DFT results

Calculations on the cleavage of the Si–N bond of the silicon nitride cluster model Si(NH2)2(OH)-NHSiH3 by HF in aqueous solution (6 additional explicit H₂O, etchant at 1 mol L⁻¹, associative reaction path) with ωB97M-V/C-PCM//B3LYP-D4 (remark: this method missed its lab check; the change with temperature is unreliable; probably overstates the barrier, as another protonated group would leave first; ωB97M-V's Si-N barriers are far below those from measured etch rates) yield a log10(k_Eyring/s⁻¹) per bond at 80 °C with 1 mol/L etchant of 7.2.

With ωB97M-V/C-PCM//B3LYP-D4, we obtain for breaking of the Ge-O bond of GeF3-OSi(OH)3 by water in aqueous solution (a model cluster for germanium silicate) (associative route in pure H₂O, 3 explicit waters in addition to the reactants) (remark: this method missed its lab check; the change with temperature is unreliable) a log10 of the Eyring rate constant per bond (s⁻¹) in pure water at 80 °C of 4.4 and a log10 of the Eyring rate constant per bond (s⁻¹) in pure water at 160 °C of 5.8.

With PBE0-D3(BJ)/SMD//B3LYP-D4, we obtain for the aqueous cleavage of the Hf-O bond of Hf(OSiH3)2(OH)-OSiH3 (a cluster model of a silicate of Hf) by H2O2 (keeping its O-O bond) (3 further explicit waters, etchant at 1 mol/L, a path on which the metal first binds the new group) (remark: this method missed its lab check; the change with temperature is unreliable; the metal has fewer neighbors than in many solids, so may react far more easily than its film; the metal may hold too few waters; ωB97M-V's barriers on metals are below measured ones; forms with a further bridge, which can be much lower, were left out) a log10(k_Eyring/s⁻¹) per bond at 80 °C with 1 mol/L etchant of 5.1.

Calculations on Zr–O bond cleavage in Zr(OH)3-OZr(OH)3 (a cluster model of ZrO2) by H3PO4 in aqueous solution (explicit solvation by 3 further H2O, 1 mol dm⁻³ etchant, mechanism in which the metal first coordinates the new ligand) with PBE0-D3(BJ)/SMD//B3LYP-D4 (remark: this method missed its lab check; the change with temperature is unreliable; the metal has fewer neighbors than in many solids, so may react far more easily than its film; the metal may hold too few waters; ωB97M-V's barriers on metals are below measured ones; forms with a further bridge, which can be much lower, were left out) yield a log10(k_Eyring/s⁻¹) per bond at 80 °C with 1 mol/L etchant of 5.2 and a log10(k_Eyring/s⁻¹) per bond at 160 °C with 1 mol/L etchant of 6.7.